GGA-PBEsol gives ZrTi5N6 in C2/m (+1.2% uniaxial strain along [010]) a lattice constant a of 13.16 Å, a lattice constant b of 3.055 Å, a lattice constant c of 6.017 Å, a density of 5.848 g/cm³, a mean distance to the nearest neighbour of 2.084 Å and a shortest distance from Zr to its first shell of neighbours of 2.189 Å. GGA-PBEsol gives Ba2LaTaO6 in Pmm2 (at 8 GPa) a lattice constant a of 4.080 Å, a lattice constant b of 8.057 Å, a lattice constant c of 4.793 Å, a density of 7.277 g/cm³, a mean distance to the nearest neighbour of 2.112 Å and a shortest distance from La to its first shell of neighbours of 2.167 Å. r²SCAN predicts that HfTiZr2O8 in P-1 (-1.5% biaxial strain in the (001) plane) has a lattice constant a of 4.729 Å, a lattice constant b of 5.644 Å, a lattice constant c of 5.781 Å, a density of 6.237 g/cm³, a mean distance to the nearest neighbour of 2.008 Å and a shortest distance from O to its first shell of neighbours of 1.970 Å. LDA gives Te (tellurium) in Pm-3m a lattice constant a of 3.137 Å, a density of 6.864 g/cm³ and a mean distance to the nearest neighbour of 3.137 Å. In experiments on Te (hexagonal-rhombohedral, metallic, P3121), the density is 6.24 g/cm³. PBE+U gives K2AgMnF6 in Fm-3m a lattice constant a of 8.651 Å. GGA-PBE gives TiNiSi4 in Amm2 a lattice constant a of 3.611 Å, a lattice constant b of 3.557 Å, a lattice constant c of 12.64 Å, a density of 4.478 g/cm³, a mean distance to the nearest neighbour of 2.466 Å and a shortest distance from Ni to its first shell of neighbours of 2.440 Å. PBE+D3(BJ) gives GeSn3S5Se3 in Pm (-0.8% biaxial strain in the (001) plane) a lattice constant a of 6.305 Å, a lattice constant b of 3.647 Å, a lattice constant c of 11.77 Å, a density of 5.067 g/cm³, a mean distance to the nearest neighbour of 2.553 Å and a shortest distance from S to its first shell of neighbours of 2.439 Å. GGA-PBE predicts that NiFe in P4/nmm has a lattice constant a of 2.496 Å, a lattice constant c of 7.273 Å, a density of 8.396 g/cm³, a mean distance to the nearest neighbour of 2.496 Å, a shortest distance from Fe to its first shell of neighbours of 2.496 Å and a longest distance from Fe to its first shell of neighbours of 2.605 Å. As measured, NiFe (tetrataenite, P4/mmm) has a density of 8.28 g/cm³. LDA gives beta-indium sulphide a lattice constant a of 7.567 Å, a lattice constant c of 32.21 Å, a density of 4.694 g/cm³, a mean distance to the nearest neighbour of 2.494 Å and a shortest distance from In to another atom of 2.456 Å. Experimentally, it has a = 10.774 Å (β, tetragonal face-centred cell, c/a = 3.0) and a density of 4.63 g/cm³ (β, 300 K). r²SCAN gives MgZnO2 in P4mm a lattice constant a of 2.999 Å, a lattice constant c of 12.71 Å, a density of 5.302 g/cm³, a mean distance to the nearest neighbour of 2.107 Å and a shortest distance from Zn to another atom of 2.120 Å. GGA-PBE predicts that a freestanding sheet of CdNiTiTe4 has a lattice constant a of 3.817 Å, a mean distance to the nearest neighbour of 2.755 Å, a height between the outermost atoms of 10.74 Å, a shortest distance from Ti to its first shell of neighbours of 2.757 Å and a longest distance from Ti to its first shell of neighbours of 2.885 Å. GGA-PBEsol gives Fe2CoNiB4 in Pm a lattice constant a of 3.939 Å, a lattice constant b of 2.988 Å, a lattice constant c of 5.204 Å, a density of 7.391 g/cm³, a mean distance to the nearest neighbour of 1.945 Å and a β of the conventional cell of 90.58 °. GGA-PBEsol predicts that GeSi2 in Imm2 (+0.8% biaxial strain in the (001) plane) has a lattice constant a of 3.928 Å, a lattice constant b of 11.77 Å, a lattice constant c of 5.462 Å, a density of 3.389 g/cm³, a mean distance to the nearest neighbour of 2.375 Å and a shortest distance from Si to its first shell of neighbours of 2.358 Å. GGA-PBEsol gives Pb2ZrGeO6 in Amm2 a lattice constant a of 7.605 Å, a lattice constant b of 5.860 Å, a lattice constant c of 6.049 Å, a density of 8.307 g/cm³, a mean distance to the nearest neighbour of 1.988 Å and a shortest distance from Pb to its first shell of neighbours of 2.422 Å. LDA predicts that Pb3C2Ge in P3m1 (at 2 GPa) has a lattice constant a of 3.629 Å, a lattice constant c of 21.92 Å, a density of 9.543 g/cm³, a mean distance to the nearest neighbour of 2.387 Å, a shortest distance from Ge to its first shell of neighbours of 2.730 Å and a longest distance from Ge to its first shell of neighbours of 3.096 Å. GGA-PBEsol predicts that ordered AlAs0.5Sb0.5 in R3m has a lattice constant a of 4.189 Å, a lattice constant c of 20.57 Å, a density of 3.994 g/cm³ and a mean distance to the nearest neighbour of 2.518 Å.